First-principles data

Calculations on RuHCl(CO)3 adsorbed on the Al/Ru-terminated RuAl(110) surface with rev-vdW-DF2 yield a shortest bond from adsorbate Ru to surface Al of 2.58 Å, a shortest bond from adsorbate Ru to surface Ru of 2.71 Å, a shortest bond from adsorbate C to surface Ru of 2.00 Å, a shortest bond from adsorbate C to surface Al of 2.33 Å, a shortest bond from adsorbate O to surface Ru of 2.24 Å and a shortest bond from adsorbate Cl to surface Ru of 2.51 Å.